Simulation summary

Formula  Space group  System  Theory  Remark  Result
clean Rh(111)  -  O atom (bonded to Ru, and to 2 Rh of the surface; one of 2 alike) of intact adsorbed RuO4, θ = 1.01 nm⁻²  r2SCAN on r2SCAN+rVV10 geometries  partly dissociated, with a bond stretched by over 18%; at best metastable, as a reacted form is lower  Bader effective charge of oxygen in the ground state -0.80 e; Bader charge of O with the core hole (hole charge included) -0.64 e; screening electrons gained by the adsorbate with the core hole (Bader count, which overstates charge transfer) 0.88
(101) face of alpha-cristobalite SiO2 carrying 4.9 hydroxyls per square nanometre as single silanols  -  surface O atom (bonded to Si, and to Zr of the adsorbate; 0.4 Å below the adsorbate-free surface's top heavy atom) beside the adsorbed product of the step O-Zr(NMe2)3* + H2O → O-Zr(NMe2)2(OH)* + HNMe2 (earlier: Zr(NMe2)4 binds at O-H and loses NMe2 as HNMe2), θ = 0.61 nm⁻²  r2SCAN on r2SCAN+rVV10 geometries  the product may have lower forms  Bader effective charge of oxygen in the ground state -1.47 e; Bader charge of O with the core hole (hole charge included) -0.84 e
indium gallium zinc oxide  P2/m, #10  substitutional Hf impurity at the In site paired with F in an interstitial position, row-ordered Ga/Zn, charge state 0, at the In site coordinated by 6 O (2.17–2.23 Å)  r²SCAN  -  mean Bader charge per atom for 3 O atoms lying 3.1 Å from the defect center -1.29 e; mean Bader charge per atom for 2 O atoms lying 3.4 Å from the defect center -1.30 e; Bader charge of one Ga atom 3.4 Å from the defect center 1.95 e; mean Bader charge per atom for 2 O atoms lying 4.4 Å from the defect center -1.30 e; Bader charge of one Ga atom 4.7 Å from the defect center 1.89 e; Bader charge of one O atom 4.9 Å from the defect center -1.30 e
titanium  P6_3/mmc, #194  O at a vacancy trap site, oxygen with 5 Ti in its first coordination shell  r²SCAN  -  net Bader charge of oxygen -1.42 e; Bader atomic volume of oxygen 11.0 Å³
Si(100)-2×1 surface saturated with H–Si–Si–OH dimers, all oriented the same way within a row  -  surface O atom (bonded to H and Si, and to Hf of the adsorbate; level with the adsorbate-free surface's top heavy atom) beside the adsorbed product of the step O-H* + HfCl4 → O-HfCl3* + HCl, θ = 0.85 nm⁻²  r2SCAN on r2SCAN+rVV10 geometries  the product may have lower forms  Bader effective charge of oxygen in the ground state -1.45 e; Bader charge of O with the core hole (hole charge included) -0.99 e
m-zirconium(IV) oxide  -  substitutional vanadium impurity at the Zr site, defect charge of +1  r²SCAN  -  Bader charge of one O atom 1.7 Å from the defect center -1.07 e; Bader charge of one O atom 1.8 Å from the defect center -1.10 e; Bader charge of one O atom 1.9 Å from the defect center -1.21 e; net Bader charge of one oxygen atom located 2.0 Å from the center of the defect, for the lower-valued of 2 kinds of site there -1.28 e; partial charge q from Bader analysis of one O atom 2.0 Å away from the defect center, the higher in signed value of 2 types there -1.20 e; Bader charge of one O atom 2.3 Å from the defect center -1.31 e
clean (0001) surface of hexagonal La2O3  -  surface O atom (bonded to 3 La, and to Mo of the adsorbate; 0.1 Å below the adsorbate-free surface's top heavy atom) beside the adsorbed product of the step MoO2Cl2 → MoO2Cl* + Cl*, θ = 0.83 nm⁻²  r2SCAN on r2SCAN+rVV10 geometries  the product may have lower forms  Bader effective charge of oxygen in the ground state -1.33 e
(0001)-oriented α-Al2O3 with its surface hydroxylated to 15.3 bridging OH per nm²  -  surface O atom (bonded to H and 2 Al, and to Al of the adsorbate; donating 2 H bonds to O; 0.2 Å above the adsorbate-free surface's top heavy atom) beside intact adsorbed AlEt3, θ = 0.73 nm⁻²  r2SCAN on r2SCAN+rVV10 geometries  -  Bader effective charge of oxygen in the ground state -1.57 e; Bader charge of O with the core hole (hole charge included) -1.15 e
clean CoSi2(111) surface with Si–Co–Si trilayer termination  -  O atom (bonded to N, and to Si of the surface) of intact adsorbed N2O, θ = 0.91 nm⁻²  r2SCAN on r2SCAN+rVV10 geometries  at best metastable, as a reacted form is lower  Bader effective charge of oxygen in the ground state -0.90 e; Bader charge of O with the core hole (hole charge included) -0.59 e; screening electrons gained by the adsorbate with the core hole (Bader count, which overstates charge transfer) 0.64
beta-gallium sesquioxide  C2/m, #12  substitutional F impurity at the O site paired with a substitutional N impurity at the O site, defect charge 0, O sites with CN = 3 (host O–Ga 1.84–1.94 Å) and CN = 4 (host O–Ga 1.87–2.07 Å)  r²SCAN  -  mean Bader charge per atom for 5 O atoms lying 3.8 Å from the defect center -1.30 e; Bader charge of one O atom 4.4 Å from the defect center -1.30 e
monoclinic HfO2  P21/c  Ti on Hf's site next to interstitial O, charge +2, atom: O with 2 O at 1.46 to 1.49 Å, 1 Ti at 2.20 Å and 1 Hf at 2.70 Å, part of the defect  r²SCAN  -  ground-state partial charge on oxygen from Bader analysis -0.14 e
wurtzite zinc monoxide  -  substitutional N impurity at the O site paired with Li in an interstitial position, defect charge of 0  r²SCAN  -  Bader charge of one O atom 3.5 Å from the defect center -1.28 e; Bader charge of one Zn atom 3.7 Å from the defect center 1.28 e; Bader charge of one O atom 4.1 Å from the defect center -1.27 e; mean Bader charge per atom for 2 O atoms lying 4.9 Å from the defect center -1.27 e